Within r2SCAN meta-GGA, ordered Zn0.5Cd0.5As2 (F222, #22) ((1+1) SL) is found to have a volume of 23.3 Å³ per atom. AuC2Rb (P4/mmm, #123) was studied in AM05, where its formation energy equals 0.25 eV per atom. Within DFT-LDA, AlB2-type B2Zr is found to have a bulk modulus of 264 GPa. Experimentally, it has a bulk modulus of 218 GPa. Within SevenNet-l3i5 (machine-learned potential), AsCo2PTi (P3m1, #156) ((1+1) SL) is found to have a shear modulus (Hill average) of 39.79 GPa, a Young's modulus (Hill average) of 110.0 GPa, a highest zone-centre vibration of the computed cell of 387.5 cm⁻¹, a Poisson's ratio (Hill average) of 0.383, a longitudinal speed of sound in a polycrystal of 5.695 km/s and a transverse speed of sound in a polycrystal of 2.481 km/s. Within DFT-LDA, Cd2NSc (R-3m, #166) (remark: doubtful: it includes the strain energy of another functional's geometry) is found to have a formation energy of 0.16 eV per atom. Within EAM (force field), Ag2CuNi (Cmmm, #65) ((1+1) SL) is found to have an elastic Debye temperature of 241.8 K. tetragonal CdCu2GeSe4 was studied in DFT (PBEsol), where its formation energy equals -0.32 eV per atom. Within OFR2, CoIr4NiSi4 (P-3m1, #164) ((2+2) SL) is found to have a volume of 13.3 Å³ per atom.